Calculated properties

Calculations on amorphous SiO$_2$ with one OH group to six Si, containing one interstitial Rh atom (charge +2 e, most stable site in each amorphous cell, cell-averaged) with DFT-r2SCAN (remark: this method missed its lab check; the glass is a bond-switching model) yield a d$_{NN}$ of Rh of 2.16 Å.
With optB88-vdW//rev-vdW-DF2, we obtain for CH$_3$C(O)CHC(CH$_2$)O adsorbed on the Al-terminated NiAl(100) surface (remark: the same calculation in rev-vdW-DF2 missed its lab check) a formation energy relative to CH$_4$(g), H$_2$O(g) and H$_2$(g) of 1.13 eV.